Simulation summary

r2SCAN gives Mg₂HfVN₄ [#119] a maximum local magnetic moment of 0.80 μB, a net magnetization of 0.00 T and an E(lowest non-FM order) − E(FM) of -60 meV per magnetic atom. r2SCAN predicts that Gd3In5O12 [P31m] (remark: the magnetic order is undecided) has a net magnetic moment μ of 0.3 μB/atom. HSE06 predicts that NH₄CrCl₃ [#62] has a calculated band gap of 1.0 eV. r2SCAN+rVV10 gives PtHfTeSe₆ [#1] a mean atomic volume of 26 Å³/atom. vdW-DF3-opt2 predicts that Pd₃Sb₂S₆ [#166] (no spin) has a density of 4.28 g/cm3. r2SCAN+rVV10 gives Ag2CuVTe4 [P-42m] (remark: the crystal is unstable) an energy liberated on incorporation of O₂ of 7.84 eV per molecule. r2SCAN+rVV10 predicts that Ga₂RuOS₂ [#4] has a net magnetic moment μ of 0.0 μB/atom. PBEsol predicts that FeRhBe₂ [#225] has a density of 7.48 g/cm3, an E_hull (compound itself excluded from the hull) of 84 meV atom⁻¹ and a total DOS at the Fermi energy of 1.34 per eV per atom. r2SCAN+D4 gives Bi2ZnTiO6 [P312] a calculated minimum vertical gap between the valence and conduction bands of 2.68 eV. HSE06 predicts that ZnSiO3 [Cm] has a calculated minimum vertical gap between the valence and conduction bands of 5.29 eV. HSE06+D3 predicts that C26H26O2N10S14 [P-1] has a formation enthalpy of 0.0 eV per atom. r2SCAN+U gives BaFe₂O₄ [#9] a density of 5.07 g/cm3 and an E_hull (compound itself excluded from the hull) of 146 meV atom⁻¹. Experiment gives BaFe2O4 (hexagonal, P63/mmc) a density of 4.78 g/cm³ (298 K, X-ray). r2SCAN predicts that HfIrAl [Pnma] has a density of 12.98 g/cm3, an E_hull (compound itself excluded from the hull) of -61 meV atom⁻¹, a crystal binding energy relative to isolated atoms of 6.74 eV per atom and a total DOS at the Fermi energy of 0.44 per eV per atom. r2SCAN+rVV10 predicts that a HgP₂(0001) slab [#164] has a surface energy of 0.2 J m-2. r2SCAN gives CsVF₃ [#194] a net magnetic moment μ of 0.0 μB/atom. r2SCAN predicts that Cu₂TaO₃ [#1] has a net magnetic moment μ of 0.0 μB/atom. r2SCAN+U gives Ni5O8 [R-3m] a formation enthalpy of -0.9 eV per atom. HSE06 predicts that MnV₂S₃ [#167] has a calculated band gap of 2.9 eV. r2SCAN+rVV10 predicts that Ba4CuN3 [P2/m] has a maximum local magnetic moment of 0.23 μB, a net magnetization of 0.00 T, an abs(P(E_F)) of 40 % and an E(lowest non-FM order) − E(FM) of -50 meV per magnetic atom. r2SCAN+rVV10 predicts that Sn₂OS₃ [#2] has a calculated minimum vertical gap between the valence and conduction bands of 1.47 eV. r2SCAN predicts that In₄C₄PH₁₂ClF₁₂ [#8] has a density of 3.60 g/cm3 and a crystal binding energy relative to isolated atoms of 3.90 eV per atom. r2SCAN gives CoSn₂ [#140] a density of 9.04 g/cm3, a crystal binding energy relative to isolated atoms of 3.64 eV per atom and a total DOS at the Fermi energy of 0.294 per eV per atom. r2SCAN predicts that a MnFe₆Ni(303̄1) slab [#187] has a surface energy of 2.2 J m-2. r2SCAN+U+rVV10 predicts that Cs₂VO(SO₄)₂ [#9] has a density of 3.82 g/cm3 and an E_hull (compound itself excluded from the hull) of 18 meV atom⁻¹. r2SCAN+rVV10 gives BiSi₂Se₆ [#5] a formation enthalpy of -0.4 eV per atom. r2SCAN gives Pr₂IrPt₃ [#212] a Pt d-projected density of states at the Fermi level of 0.48 per eV per Pt atom. r2SCAN gives Sr9La6Al6Re2Tc2O35 [C2/m] a density of 6.43 g/cm3, an E_hull (compound itself excluded from the hull) of 26 meV atom⁻¹ and a crystal binding energy relative to isolated atoms of 6.24 eV per atom. r2SCAN+DMFT at 600 K gives Mo₂O₃ [#60] (double counting: following, bands: r2scan, kelvin: 600) a fractional character of one magnetic ion type at the poorer band-gap edge from DMFT of 87 %. r2SCAN+rVV10 gives Zn₄As₂Se [#156] a net magnetic moment μ of 0.0 μB/atom. r2SCAN+rVV10 gives Cr₂InAs₃ [#18] a density of 6.06 g/cm3, an E_hull (compound itself excluded from the hull) of 95 meV atom⁻¹, a crystal binding energy relative to isolated atoms of 3.52 eV per atom and a total DOS at the Fermi energy of 0.21 per eV per atom. r2SCAN+U gives LaCo₂F₇ [#19] a maximum local magnetic moment of 2.63 μB, a net magnetization of 0.00 T and an E(lowest non-FM order) − E(FM) of -5 meV per magnetic atom. r2SCAN predicts that AgCuBr2 [P-4m2] has a mean atomic volume of 26 Å³/atom.